DFT-HSE06 gives a neutral vacancy on the hafnium sublattice (V_Hf) (13-fold site) in hexagonal Hf₆PdIn₂ intermetallic (P-62m, no. 189) (27-atom cell) a density of states within about 0.4 eV of the Fermi energy of 0.588 states/eV per atom.